DFT results

r2SCAN gives the point defect In_Pd in TiPd (#123) (1/16 substitution) a DOS within ~0.4 eV of E_F of 1.115 states/eV per atom.